Calculated properties

formula; symmetry; system; method; remark; result; expt.
orthorhombic Ca5 Se4 Te1; Immm, #71; -; r²SCAN; -; "density 3.902 g/cc; mean nearest-neighbor separation 2.970 Å; unit-cell edge length a 4.253 Å; cell length b 6.044 Å; c 21.32 Å; average distance from the Ca site to its 6 nearest neighbors 3.016 Å"; -
hexagonal Fe3 Pb1 Sn2; P6/mmm, #191; -; GGA-PBEsol; not the ground state; "density 9.597 g/cc; mean nearest-neighbor separation 2.653 Å; unit-cell edge length a 5.297 Å; c 4.360 Å; average distance from the Pb site to its 6 nearest neighbors 2.648 Å"; -
trigonal N4 Ru1 W3; P3m1, #156; -; GGA-PBEsol; -; "density 12.90 g/cc; mean nearest-neighbor separation 1.990 Å; unit-cell edge length a 2.882 Å; c 12.68 Å; average distance from the Ru site to its 4 nearest neighbors 1.980 Å"; -
rhombohedral F1 La1 S1; R-3m, #166; -; r²SCAN; -; "density 4.520 g/cc; mean nearest-neighbor separation 2.685 Å; unit-cell edge length a 4.279 Å; c 26.41 Å; minimum distance from La to any other atom 2.485 Å"; F1 La1 S1 (tetragonal PbFCl type, P4/nmm): density = 5.54 g/cm³ (298 K, directly measured, not X-ray)
cubic Hf1 Mo1 Pd1 Ti1; F-43m, #216; -; r²SCAN; -; "density 10.70 g/cc; mean nearest-neighbor separation 2.786 Å; unit-cell edge length a 6.433 Å; average distance from the Pd site to its 8 nearest neighbors 2.786 Å"; -
triclinic F6 Ti1 Zn1; P-1, #2; -; GGA-PBEsol; -; "density 3.417 g/cc; mean nearest-neighbor separation 1.887 Å; unit-cell edge length a 5.333 Å; cell length b 5.334 Å; c 5.437 Å; average distance from the Zn site to its 6 nearest neighbors 2.016 Å"; -
monoclinic C3 Sc8 Si3; C2, #5; -; r²SCAN; -; "density 3.299 g/cc; mean nearest-neighbor separation 2.330 Å; unit-cell edge length a 10.89 Å; cell length b 7.653 Å; c 7.735 Å; β (conventional cell) 131.5 °"; -
orthorhombic Be1 K1 N1; Cmce, #64; -; r²SCAN; -; "density 2.535 g/cc; mean nearest-neighbor separation 2.052 Å; unit-cell edge length a 9.798 Å; cell length b 5.761 Å; c 5.766 Å; average distance from the K site to its 11 nearest neighbors 2.928 Å"; -
Al2SeS; Cm; -; r²SCAN+D3(BJ); -; "density 2.826 g/cc; mean nearest-neighbor separation 2.353 Å; unit-cell edge length a 10.06 Å; cell length b 3.668 Å; β (conventional cell) 106.5 °; average distance from the Al site to its 4 nearest neighbors 2.432 Å"; -
orthorhombic Au3 Ta1; Pmmn, #59; -; r²SCAN; -; "density 18.58 g/cc; mean nearest-neighbor separation 2.787 Å; unit-cell edge length a 4.716 Å; cell length b 6.091 Å; c 4.802 Å; average distance from the Au site to its 12 nearest neighbors 2.906 Å"; -
orthorhombic Ag1 F3 Na2; Immm, #71; -; r²SCAN; -; "density 4.430 g/cc; mean nearest-neighbor separation 2.290 Å; unit-cell edge length a 3.273 Å; cell length b 4.726 Å; c 10.22 Å; average distance from the F site to its 6 nearest neighbors 2.365 Å"; -
monoclinic Cd1 Mg4 O6 Zn1; Pm, #6; -; HSE06; -; "density 3.355 g/cc; mean nearest-neighbor separation 1.984 Å; unit-cell edge length a 5.637 Å; cell length b 5.649 Å; c 5.766 Å; β (conventional cell) 90.08 °"; -
bcc Ba; -; ε_biax = -3% in the (001) plane; r²SCAN; -; "density 3.600 g/cc; mean nearest-neighbor separation 4.353 Å; shortest center-to-vertex distance in the Ba coordination polyhedron 4.353 Å; largest Ba–ligand distance in the first coordination shell 4.353 Å; out-of-plane strain ε⊥ for the (001) orientation 3.351 %"; unstrained Ba (bcc, Im-3m): density = 3.62 g/cm³ (293 K)
tetragonal As2 In3 Na1 Te2; P-4m2, #115; -; r²SCAN; -; "density 4.846 g/cc; mean nearest-neighbor separation 2.743 Å; unit-cell edge length a 4.406 Å; c 13.63 Å; average distance from the Na site to its 4 nearest neighbors 3.051 Å"; -
cubic F6 Fe1 V1; Fm-3m, #225; -; r²SCAN; not the ground state; "density 3.196 g/cc; mean nearest-neighbor separation 1.922 Å; unit-cell edge length a 7.713 Å; average distance from the V site to its 6 nearest neighbors 1.920 Å"; -
wolframite-type MgMoO₄; -; -; r²SCAN+rVV10; -; "density 4.732 g/cc; mean nearest-neighbor separation 1.853 Å; unit-cell edge length a 4.675 Å; cell length b 5.677 Å; c 4.873 Å; β (conventional cell) 90.08 °"; -